Computed values

MnP-type NiGe (210) covered by Cu (111) was studied in r²SCAN+rVV10, where its interface separation energy equals 2.53 J/m², its effective work of adhesion min(W_sep, 2γ_metal) equals 2.53 J/m², its equilibrium contact angle equals 69 deg and its interfacial distance equals 1.63 Å.

Within r²SCAN+rVV10 with HSE06 band edges, a film of CeO2 (111) on TiS2 (0001) is found to have a valence-band edge of CeO2 above that of TiS2 of -2.40 eV and a conduction-band edge of CeO2 above that of TiS2 of 0.46 eV.

rock salt-type TiN (110) covered by Cu3Au (111) was studied in r²SCAN+rVV10, where its interface separation energy equals 2.65 J/m², its effective work of adhesion min(W_sep, 2γ_metal) equals 2.65 J/m², its equilibrium contact angle equals 51 deg and its interfacial distance equals 2.14 Å.

a trigonal GeO2 (10-10)/Mo2N (101) stack was studied in r²SCAN+rVV10 (remark: this method missed its lab check), where its film's static dielectric constant along the surface normal equals 6.46.

LaSn3 (100)/Ag2GeS3 (100) was studied in r²SCAN+rVV10 with HSE06 band edges (remark: this method failed a lab check: a barrier's change between two metals on one substrate), where its electron Schottky barrier equals 0.08 eV and its hole Schottky barrier equals 1.54 eV.

Within r²SCAN with HSE06 band edges, the interface between ScAs and AlGaN2 (0001) (remark: this method failed its lab check) is found to have an electron Schottky barrier of 2.16 eV and a hole Schottky barrier of 2.02 eV.

Within r²SCAN+rVV10 with HSE06 band edges, Pb(111) on ZrSiO4(101) (zircon structure) is found to have an electron Schottky barrier of 2.66 eV.

Within r²SCAN+rVV10, a CuSe2 (101)/PrSF (001) stack (remark: this method failed a lab check: work of separation) is found to have a work of separation per unit area of 0.33 J/m².

Within r²SCAN with hybrid band edges, a Ga2AsSb channel with an a-Nb0.8Y0.2O2.3 dielectric (remark: a learned potential made the glass; this method failed its lab check) is found to have a CBO (Nb0.8Y0.2O2.3 relative to Ga2AsSb) of 1.167 eV and a VBO (barrier for holes) of 3.73 eV.

Within r²SCAN+rVV10, a ZrGe (001)/Cs (110) stack is found to have a work of separation per unit area of 0.78 J/m², a shortest film–substrate distance of 3.50 Å and a work function of ZrGe minus that of Cs of 1.68 eV.

F-43m SiGe(110) on P-4m2 AlGaAs2(100) [zincblende (110)] was studied in r²SCAN+rVV10, where its work of separation per unit interface area equals 2.33 J/m², its shortest cross-interface distance d_min equals 2.39 Å and its interfacial dipole step Δ_dip equals 0.42 eV.

a RuO2 (101)/CaAl4O7 (100) stack was studied in r²SCAN+rVV10, where its shortest film–substrate distance equals 1.86 Å and its interface dipole (ID) equals 0.71 eV.